Calculated properties

Al₂NiO₅ in C2/c; r2SCAN+U; ρ_calc: 4.49 g/cm³; energy relative to competing phases: 116 meV/atom
AcFeNi₂ in R-3m; DFT (PBEsol); ρ_calc: 9.17 g/cm³; energy relative to competing phases: 55 meV/atom; electronic density of states at the Fermi level N(EF): 0.59 per eV per atom
Ag₄Mg in P2₁/m; r2SCAN+rVV10; ρ_calc: 8.84 g/cm³; cohesive energy (E_coh): 2.99 eV/atom; electronic density of states at the Fermi level N(EF): 0.264 per eV per atom
GaN₅SiTi₂ in P2₁/c; r2SCAN meta-GGA; ρ_calc: 4.60 g/cm³; energy relative to competing phases: 121 meV/atom; cohesive energy (E_coh): 5.78 eV/atom
MnO₆Si₂Sr in C2/c; r2SCAN+U; ρ_calc: 4.04 g/cm³
Hf₂Nb₂O₁₃Sn₄ in C2; r2SCAN meta-GGA; ρ_calc: 6.70 g/cm³; energy relative to competing phases: 89 meV/atom; cohesive energy (E_coh): 6.10 eV/atom
Cu5MnGa6O13 in P-6m2; r2SCAN+U; ρ_calc: 6.04 g/cm³; energy relative to competing phases: 62 meV/atom; electronic density of states at the Fermi level N(EF): 0.01 per eV per atom
Y6C3N2 in C2/m; r2SCAN+rVV10; ρ_calc: 5.14 g/cm³; energy relative to competing phases: 77 meV/atom; cohesive energy (E_coh): 6.30 eV/atom; electronic density of states at the Fermi level N(EF): 0.25 per eV per atom
Au₃P₄Sc₂ in C2/m; r2SCAN+rVV10; ρ_calc: 8.67 g/cm³; cohesive energy (E_coh): 4.42 eV/atom; electronic density of states at the Fermi level N(EF): 0.446 per eV per atom
La5Mn3N8 in Pmmm; r2SCAN meta-GGA; ρ_calc: 6.79 g/cm³; energy relative to competing phases: 16 meV/atom; cohesive energy (E_coh): 5.45 eV/atom; electronic density of states at the Fermi level N(EF): 0.17 per eV per atom
Nb₂O₃ in P4/m; r2SCAN meta-GGA; ρ_calc: 6.41 g/cm³; energy relative to competing phases: 87 meV/atom; cohesive energy (E_coh): 6.78 eV/atom; electronic density of states at the Fermi level N(EF): 0.28 per eV per atom
Ca₂PY in Pmmn; r2SCAN meta-GGA; ρ_calc: 2.47 g/cm³; energy relative to competing phases: 41 meV/atom; cohesive energy (E_coh): 3.81 eV/atom; electronic density of states at the Fermi level N(EF): 0.64 per eV per atom
NaNi3O6 in I41/amd; r2SCAN+U+rVV10; ρ_calc: 4.81 g/cm³; energy relative to competing phases: 114 meV/atom
CrF₇V in C222₁; r2SCAN+U+rVV10; ρ_calc: 3.89 g/cm³; energy relative to competing phases: 27 meV/atom
O₅SnW in P2₁/c; r2SCAN+rVV10; ρ_calc: 7.66 g/cm³; energy relative to competing phases: 50 meV/atom; cohesive energy (E_coh): 5.85 eV/atom
MgSnAsP in I212121; r2SCAN+rVV10; ρ_calc: 3.97 g/cm³; energy relative to competing phases: 3 meV/atom; cohesive energy (E_coh): 3.37 eV/atom
TaNb5WBi in Pmm2; r2SCAN meta-GGA; ρ_calc: 11.66 g/cm³; energy relative to competing phases: 72 meV/atom; cohesive energy (E_coh): 6.28 eV/atom; electronic density of states at the Fermi level N(EF): 0.73 per eV per atom
AlN₃Ti₂ in R3m; r2SCAN meta-GGA; ρ_calc: 4.61 g/cm³; energy relative to competing phases: 131 meV/atom; cohesive energy (E_coh): 6.26 eV/atom; electronic density of states at the Fermi level N(EF): 0.28 per eV per atom
Ga₃O₆Y in P2/c; r2SCAN meta-GGA; ρ_calc: 5.84 g/cm³; energy relative to competing phases: 60 meV/atom; cohesive energy (E_coh): 5.48 eV/atom
Nb5N4 in P31m; r2SCAN meta-GGA; ρ_calc: 8.17 g/cm³; energy relative to competing phases: 45 meV/atom; cohesive energy (E_coh): 6.90 eV/atom; electronic density of states at the Fermi level N(EF): 0.19 per eV per atom
Co₄NbSn₂Zr in P4/mmm; r2SCAN+rVV10; ρ_calc: 9.19 g/cm³; energy relative to competing phases: 20 meV/atom; cohesive energy (E_coh): 5.27 eV/atom; electronic density of states at the Fermi level N(EF): 0.17 per eV per atom
Pr3Ru2O8 in P4/mmm; r2SCAN meta-GGA; ρ_calc: 6.68 g/cm³; energy relative to competing phases: 65 meV/atom
FeCo8Ir3B4 in Pm; r2SCAN meta-GGA; ρ_calc: 11.81 g/cm³; energy relative to competing phases: 33 meV/atom; cohesive energy (E_coh): 5.68 eV/atom; electronic density of states at the Fermi level N(EF): 0.64 per eV per atom
AlPdScTe₅ in P3m1; r2SCAN+rVV10; ρ_calc: 5.96 g/cm³; energy relative to competing phases: 14 meV/atom; cohesive energy (E_coh): 3.85 eV/atom; electronic density of states at the Fermi level N(EF): 0.17 per eV per atom
GeN in P2₁/m; r2SCAN meta-GGA; ρ_calc: 5.29 g/cm³; energy relative to competing phases: 70 meV/atom; cohesive energy (E_coh): 4.41 eV/atom; electronic density of states at the Fermi level N(EF): 0.04 per eV per atom
Mn₃Mo₄Ti in R-3m; r2SCAN meta-GGA; ρ_calc: 8.52 g/cm³; energy relative to competing phases: 185 meV/atom; cohesive energy (E_coh): 4.51 eV/atom; electronic density of states at the Fermi level N(EF): 0.94 per eV per atom
N₂TiZn in Cc; r2SCAN meta-GGA; ρ_calc: 4.90 g/cm³; energy relative to competing phases: -52 meV/atom; cohesive energy (E_coh): 4.99 eV/atom
CdMgSi in P3; r2SCAN meta-GGA; ρ_calc: 4.29 g/cm³; energy relative to competing phases: 115 meV/atom; cohesive energy (E_coh): 2.47 eV/atom; electronic density of states at the Fermi level N(EF): 0.14 per eV per atom
CCu in P6/mmm; r2SCAN+rVV10; ρ_calc: 5.37 g/cm³; energy relative to competing phases: 315 meV/atom; cohesive energy (E_coh): 5.61 eV/atom; electronic density of states at the Fermi level N(EF): 0.18 per eV per atom [measured: CCu (face-centered tetragonal, CaC2-like): density = 4.62 g/cm³ (pycnometry)]
Ca2PdAs in Cmcm; r2SCAN meta-GGA; ρ_calc: 4.10 g/cm³; energy relative to competing phases: 252 meV/atom; cohesive energy (E_coh): 3.66 eV/atom; electronic density of states at the Fermi level N(EF): 0.46 per eV per atom
MnS in P-3m1; r2SCAN+rVV10; ρ_calc: 3.61 g/cm³; energy relative to competing phases: 51 meV/atom; cohesive energy (E_coh): 4.32 eV/atom [measured: MnS (Fm-3m): density = 4 g/cm³ (green form), cohesive energy = 4.009 eV per atom (enthalpy of atomisation at 298 K)]
C₂Ni₂Sr in P4/mbm; r2SCAN meta-GGA; ρ_calc: 4.74 g/cm³; energy relative to competing phases: 194 meV/atom; cohesive energy (E_coh): 5.22 eV/atom; electronic density of states at the Fermi level N(EF): 0.25 per eV per atom